First-principles data

- Rb2HgTe2 [C2/m, monoclinic]: r2SCAN+rVV10 calculated smallest direct gap 2.12 eV
- Li3BN2 [I4/mmm, tetragonal]: HSE06 calculated band-gap energy 2.52 eV
- ScAlB4 [Pbam]: r2SCAN planar-surface αs 46 %, plasmonic FOM (−Re ε/Im ε) at 555 nm 0.00, R at 555 nm 45 %, daylight transmittance at a film thickness of 10 nm 38 %, 555 nm reflectivity contrast between light polarizations 21 points, ratio of the second-largest to the largest principal plasma energy 0.61
- Re2O5(OH) [Amm2]: r2SCAN mass density 7.27 g/cc, energy above the convex hull of competing phases 34 meV atom⁻¹, crystal binding energy relative to isolated atoms 5.42 eV per atom, density of states at the Fermi energy 0.31 per eV per atom
- ErMgGa3 [Imma, orthorhombic]: a learned potential, Reuss's bound at 300 K, on a structure that the potential relaxed and DFT didn't bulk modulus in the Reuss approximation at 300 K computed with a machine-learned force field 65.7 GPa
- Y2PBr2 [P-3m1]: r2SCAN+rVV10 mass density 4.54 g/cc, energy above the convex hull of competing phases -73 meV atom⁻¹, crystal binding energy relative to isolated atoms 5.07 eV per atom, density of states at the Fermi energy 0.25 per eV per atom
- LiZnSiPN4 [Pc]: r2SCAN+rVV10 mass density 4.00 g/cc, energy above the convex hull of competing phases -6 meV atom⁻¹, crystal binding energy relative to isolated atoms 4.88 eV per atom
- Ta3O7F [Cmmm, orthorhombic]: r2SCAN+rVV10 ΔEf -3.11 eV per atom
- Hf3AlC2 MAX phase: r2SCAN r2SCAN plasma frequency 3.69 eV, r2SCAN resistivity of a square wire of width 8 nm at 300 K 28.8 uOhm cm, phonon-limited resistivity at 77 K from the Ziman formula (r2SCAN) 2.81 uOhm cm, phonon-limited temperature coefficient of resistivity α (r2SCAN, 300 K) 0.392 % per K, Drude relaxation time at 300 K (r2SCAN) 17.7 fs, resistivity anisotropy ρ_max/ρ_min (r2SCAN) 4.66
- Zr2CCl2 [P-3m1]: r2SCAN+rVV10 magnetic moment 0.00 μB per atom
- TcAs [Pnma, orthorhombic]: r2SCAN ΔEf -0.24 eV per atom
- Ca2MnZnSb2F2 [R3m]: HSE06 calculated band-gap energy 1.20 eV
- Na2CuAu3 [R-3m, rhombohedral]: r2SCAN volume per atom 18.8 Å³/atom
- CeIr [Cmcm, orthorhombic]: PBEsol common logarithm of the Kondo scale TK in K 4.0, Kondo-model probability of an empty cerium 4f shell 42 %, energy-averaged 4f-shell hybridization (−3 eV ≤ E − EF ≤ 0) 329 meV
- RbNaMg2F6 [P4mm, tetragonal]: PBE0 volume per atom 12.8 Å³/atom
- Li5PtN2 [P2/m, monoclinic]: r2SCAN volume per atom 11.2 Å³/atom
- V2Os [I4/mmm, tetragonal]: r2SCAN volume per atom 13.3 Å³/atom
- Ca2MgPt3 [R-3m, rhombohedral]: PBEsol phonon-limited electrical resistivity at 300 K in the lowest-resistivity direction 8.84 uOhm cm, resistivity anisotropy ρ_max/ρ_min 1.94, phonon contribution to the electrical resistivity at 77 K (Ziman formula) 2.53 uOhm cm, phonon-limited temperature coefficient of resistivity α (300 K) 0.35 % per K, τ_Drude(300 K) 20.8 fs, PBEsol plasma energy 4.24 eV
- TlLaCd3Se5 [P3m1, trigonal]: r2SCAN+rVV10 electron effective mass for density of states calculations 0.17 m₀, lightest principal electron mass 0.14 m₀, m*e along the heaviest axis 0.32 m₀, energy separation to the next conduction band at the CBM 0.89 eV, density of states effective mass of holes mdh 3.21 m₀, effective hole mass mh* along the direction of smallest mass 0.88 m₀
- TlTaWO6 [Imma, orthorhombic]: r2SCAN, of the electrons alone, at long wavelengths refractive index 2.300, refractive index anisotropy (Δn) 0.046
- KIr2P2 [I4/mmm, tetragonal]: PBEsol magnetic moment 0.00 μB per atom
- CsLaNb2O7 [Pmc21, orthorhombic]: r2SCAN calculated smallest direct gap 2.73 eV
- Ba5Au4Te3 [P-3m1]: r2SCAN+rVV10 ΔEf -1.42 eV per atom
- CeCo12B6 [R-3m, rhombohedral]: r2SCAN mass density 8.11 g/cc, energy above the convex hull of competing phases -8 meV atom⁻¹, crystal binding energy relative to isolated atoms 5.40 eV per atom, density of states at the Fermi energy 0.47 per eV per atom
- CaMg4Hg [Cmmm], wavelength: 300, thickness: 10: PBEsol, for the best-conducting or the mean polarisation Epl of the lowest plasmon mode (best-conducting or average polarization) 10.68 eV
- LuZnAsO [R-3m, rhombohedral]: HSE06 calculated band-gap energy 1.12 eV
- NaSrPt [Pnma, orthorhombic], wavelength: 633, thickness: 10: PBEsol, from the optical spectrum plasma frequency of the conduction electrons 2.86 eV
- La2Os2I [C2/m, monoclinic]: r2SCAN+rVV10 magnetic moment 0.00 μB per atom
- D019 ZrNi3: r2SCAN electrical resistivity at 300 K 21.7 uOhm cm
- MgB2S4 [I-4]: r2SCAN (remark: without LO-TO splitting) maximum zone-center phonon frequency (no LO-TO splitting) 693 cm-1
- Na5Sr4Nb7O24 [R3, rhombohedral]: G₀W₀@r2SCAN, before the exciton one-shot GW bandgap before subtracting the exciton binding energy 4.74 eV
- LuIrSi [Pnma, orthorhombic]: r2SCAN planar-surface αs 54 %, plasmonic FOM (−Re ε/Im ε) at 633 nm 0.00, R at 633 nm 42 %, daylight transmittance at a film thickness of 10 nm 31 %